Rb2Mn3Se4 (space group Ibam), Mn_{Rb}^{0}, 36-atom cell, from the pure elements | MACE-MPA-0 (machine-learned potential) (remark: not the ground state) | ΔE_f 3.40 eV
NbWMo6 (space group P4/mmm), V_{W}^{0}, 32-atom cell, from the pure elements | PET-OMAD-S (machine-learned potential) | ΔE_f 3.34 eV